With PBEsol+DMFT, we obtain for TaRuAl in Imma a largest lasting moment of a d shell in the paramagnet of 0.196 μB, a largest instantaneous moment of a d shell of 1.504 μB and a mass enhancement of the quasiparticles of 1.141.
Calculations on CoSn2 in I4/mcm with PBEsol+DMFT yield a largest lasting moment of a d shell in the paramagnet of 0.177 μB, a largest instantaneous moment of a d shell of 1.392 μB and a mass enhancement of the quasiparticles of 1.358.
Calculations on Hf3TiC2N2 in P4/mmm with PBEsol+DMFT yield a largest lasting moment of a d shell in the paramagnet of 0.064 μB, a largest instantaneous moment of a d shell of 1.501 μB and a mass enhancement of the quasiparticles of 1.058.
With PBEsol+DMFT, we obtain for Ti2ZrMoC4 in Pmmm a largest lasting moment of a d shell in the paramagnet of 0.081 μB, a largest instantaneous moment of a d shell of 1.723 μB and a mass enhancement of the quasiparticles of 1.064.
With PBEsol+DMFT, we obtain for beta-NiAl (under +6.75% shear between [001] and [110]) a largest lasting moment of a d shell in the paramagnet of 0.042 μB, a largest instantaneous moment of a d shell of 0.928 μB and a mass enhancement of the quasiparticles of 1.153.
With PBEsol+DMFT, we obtain for Hf6Nb2MoIn3 in Cmmm a largest lasting moment of a d shell in the paramagnet of 0.157 μB, a largest instantaneous moment of a d shell of 1.719 μB and a mass enhancement of the quasiparticles of 1.047.
With PBEsol+DMFT, we obtain for FeN4 in P-1 (-2% biaxial strain in the (001) plane) a largest lasting moment of a d shell in the paramagnet of 0.224 μB, a largest instantaneous moment of a d shell of 1.324 μB and a mass enhancement of the quasiparticles of 1.408.
Calculations on Ti3Mn2Fe in P4/mmm with PBEsol+DMFT yield a largest lasting moment of a d shell in the paramagnet of 0.423 μB, a largest instantaneous moment of a d shell of 1.942 μB and a mass enhancement of the quasiparticles of 1.388.
Calculations on HfMoS3Te in P3m1 with PBEsol+DMFT yield a largest lasting moment of a d shell in the paramagnet of 0.079 μB, a largest instantaneous moment of a d shell of 1.750 μB and a mass enhancement of the quasiparticles of 1.024.
With PBEsol+DMFT, we obtain for MnAu5 in Cmmm a largest lasting moment of a d shell in the paramagnet of 3.951 μB and a largest instantaneous moment of a d shell of 4.023 μB.
With PBEsol+DMFT, we obtain for ScTi in Pmma a largest lasting moment of a d shell in the paramagnet of 0.273 μB, a largest instantaneous moment of a d shell of 1.712 μB and a mass enhancement of the quasiparticles of 1.178.
With PBEsol+DMFT, we obtain for Zr2RhHg in P4/mmm a largest lasting moment of a d shell in the paramagnet of 0.105 μB, a largest instantaneous moment of a d shell of 1.242 μB and a mass enhancement of the quasiparticles of 1.032.